compound & space group & method & result \\
\hline
KIBr4 & I4/mcm & r²SCAN+rVV10 & hole effective mass m$_{h}$* in the (001) plane 13 m₀; hole effective mass along the c axis 5.0 m₀ \\
CuZnI3 & P-1 & r²SCAN+rVV10 & Zn quadrupolar coupling constant C$_{Q}$ (absolute value) 11.2 MHz; highest zero-field quadrupole resonance frequency of the Zn nuclei 3.35 MHz \\
Li$_{4}$FeCrO$_{6}$ & #1 & r²SCAN+U & antiferromagnetic ordering temperature 61 K; magnetic ordering temperature in the mean-field approximation 126 K; asymptotic Curie temperature 26 K; magnon band width 41 meV; highest magnon speed 4.2 km/s; lowest magnon propagation speed 1.5 km/s \\
AgZn$_{3}$ & #63 & DFT-r2SCAN & Fermi-level DOS projected onto Ag 4d orbitals (per eV per Ag atom) 0.030; Fermi-level DOS projected onto Zn 3d orbitals (per eV per Zn atom) 0.004 \\
YRhCuGe$_{2}$ & #119 & DFT-r2SCAN & unscreened intraband plasma energy 4.82 eV; lowest bare plasma energy over all polarisations 4.18 eV; lowest plasmon frequency 15.81 eV; plasmonic figure of merit −ε′/ε″ at 633 nm 0.02; solar absorptance at zero transmittance 43 %; daylight transmittance of a 10 nm film 40 % \\
EuNi$_{2}$V$_{2}$O$_{8}$ & #148 & r²SCAN+U shifted to the HSE06 gap & refractive index perpendicular to the c axis at 589 nm 2.44; index of refraction for c-polarized light (589 nm) 2.20 \\
LaIn$_{2}$GaBr$_{6}$ & #146 & r²SCAN+rVV10 & heat of formation -1.2 eV atom⁻¹ \\
Sc$_{4}$Ir$_{5}$Zn & #123 & DFT-r2SCAN & bare plasma frequency ω$_{pl}$ 4.80 eV; Fermi-surface rms average of v$_{F}$ 7.78 ×10⁵ m/s; product of resistivity and mean free path 17.7 ×10⁻¹⁶ Ω m²; smallest principal plasma frequency 4.75 eV; ω$_{p}$,max 4.89 eV; resistivity × MFP along the best axis 16.5 ×10⁻¹⁶ Ω m² \\
MgCd$_{2}$O$_{3}$ & #164 & DFT-r2SCAN & mean atoms-in-molecules (AIM) charge on Mg 1.75 e; mean atoms-in-molecules (AIM) charge on Cd 1.23 e; mean atoms-in-molecules (AIM) charge on O -1.41 e \\
NaMgPdCl$_{6}$ & #15 & DFT-r2SCAN & principal component of the electric field gradient at the sodium site 0.49 ×10²¹ V/m²; quadrupole asymmetry parameter for sodium 0.53; Na quadrupolar coupling constant C$_{Q}$ (absolute value) 1.24 MHz; highest zero-field quadrupole resonance frequency of the Na nuclei 0.649 MHz; principal component of the electric field gradient at the magnesium site -0.50 ×10²¹ V/m²; quadrupole asymmetry parameter for magnesium 0.56 \\
Y$_{2}$Co$_{3}$NiAs$_{4}$ & #115 & DFT-r2SCAN & Co–As nearest-neighbor distance 2.30 Å; Ni–As nearest-neighbor distance 2.42 Å; Y–As nearest-neighbor distance 3.08 Å \\
YMgRhIr & #216 & DFT-r2SCAN & Y 4d electron count per atom (filled states) 2.3; occupied Y 4d band center relative to the Fermi level -2.67 eV; Rh 4d electron count per atom (filled states) 8.6; occupied Rh 4d band center relative to the Fermi level -2.04 eV; Ir 5d electron count per atom (filled states) 8.3; occupied Ir 5d band center relative to the Fermi level -2.13 eV \\
CsRbKSb & #164 & r²SCAN+rVV10 & K–Sb nearest-neighbor distance 3.55 Å; Rb–Sb nearest-neighbor distance 3.75 Å; Cs–Rb nearest-neighbor distance 3.83 Å \\
CsCl$_{2}$ & #139 & r²SCAN+rVV10 & heat of formation -1.6 eV atom⁻¹ \\
MnSnOCl$_{2}$ & #63 & r²SCAN+U+rVV10 shifted to the HSE06 gap & E$_{onset}$ (direct absorption, α = 1/μm) 3.87 eV; computed E$_{onset}$ − E$_{g}$ 0.22 eV; E$_{onset}$ (direct absorption, α = 10/μm) 4.00 eV; α at 589 nm (direct transitions only) 0.00 per μm; theoretical maximum power conversion efficiency of a 0.5 μm thick solar cell from direct absorption 0.1 % \\
Sr$_{4}$Ti$_{3}$IrO$_{12}$ & #83 & DFT-r2SCAN & V/N 12 A^3/atom \\
CsTlAsH & #156 & r²SCAN+rVV10 & splitting of the top two valence bands 1.48 eV \\
TiNiPt$_{6}$ & #123 & DFT-r2SCAN & DOS(E$_{F}$) 0.95 per eV per atom \\
CaAgGa$_{2}$ & #62 & DFT-r2SCAN & G 38.8 GPa; elastic modulus (E) 97.4 GPa; Poisson's coefficient ν 0.25; mass per unit volume 6.03 g/cc; inverse volume compressibility 65.9 GPa; A$_{U}$ 0.14 \\
Zr$_{3}$TiAs$_{2}$P$_{2}$ & #156 & DFT-r2SCAN & interband imaginary permittivity ε″ at 0.5 eV 50; interband imaginary permittivity ε″ at 0.75 eV 42; interband imaginary permittivity ε″ at 1 eV 35; interband imaginary permittivity ε″ at 1.25 eV 28; interband imaginary permittivity ε″ at 1.5 eV 22; interband imaginary permittivity ε″ at 2 eV 20 \\
Mo3N2Cl11 & Pca21 & r²SCAN+U+rVV10 & electron DOS effective mass 6.2 m₀; N$_{c}$ at 300 K 3.8e+20 cm⁻³; energy of the next same-spin conduction band above the lowest conduction band 0.00 eV; energy offset to the CBM of the other spin channel 0.55 eV; density of states effective mass of holes 12 m₀; N$_{v}$ at 300 K 1.1e+21 cm⁻³ \\
TaVMoFe & F-43m & DFT-r2SCAN & interband imaginary permittivity ε″ at 3 eV 25; interband imaginary permittivity ε″ at 5 eV 14 \\
LaH(CN2) & P21/m & DFT-r2SCAN & splitting of the top two valence bands 0.16 eV \\
Ba$_{3}$MnAmS$_{6}$ & #167 & r²SCAN+rVV10 & saturation magnetization 0.41 T; spin polarization at the Fermi level 100 % \\
AgBiPtS$_{3}$ & #19 & DFT-r2SCAN & effective mass of electrons 0.78 m₀ \\
Pa$_{2}$N$_{3}$H & #12 & DFT-r2SCAN & effective mass of holes in the b direction 0.66 m₀; hole mass m$_{h}$ at 9 degrees from [10$\bar{1}$] 1.6 m₀; hole mass m$_{h}$ at 26 degrees from [101] 1.9 m₀ \\
CaMn$_{2}$(PO$_{4}$)$_{2}$ & #15 & r²SCAN+U & principal component of the electric field gradient at the calcium site 1.53 ×10²¹ V/m²; quadrupole asymmetry parameter for calcium 0.76; Ca quadrupolar coupling constant C$_{Q}$ (absolute value) 1.51 MHz; highest zero-field quadrupole resonance frequency of the Ca nuclei 0.303 MHz \\
CaFeRhAs2 & I-4m2 & DFT-r2SCAN & heat of formation -0.7 eV atom⁻¹ \\
SrRu$_{2}$Sn$_{2}$B & #123 & DFT-r2SCAN & bulk elastic modulus 110 GPa \\
Mg$_{3}$Ag$_{2}$Ga$_{9}$ & #71 & DFT-r2SCAN & elastic constant C$_{44}$ 20.5 GPa; elastic constant C$_{55}$ 10.7 GPa; elastic constant C$_{66}$ 13.8 GPa \\
Ba$_{2}$PdZn$_{6}$Al & #166 & DFT-r2SCAN & Ba 5p electron count per atom (filled states) 6.0; occupied Ba 5p band center relative to the Fermi level -14.04 eV; Pd 4d electron count per atom (filled states) 9.6; occupied Pd 4d band center relative to the Fermi level -3.46 eV; Zn 3d electron count per atom (filled states) 10; occupied Zn 3d band center relative to the Fermi level -7.47 eV \\
V$_{5}$Mo$_{4}$Rh & #123 & DFT-r2SCAN & ρ × λ (worst axis) 18.9 ×10⁻¹⁶ Ω m² \\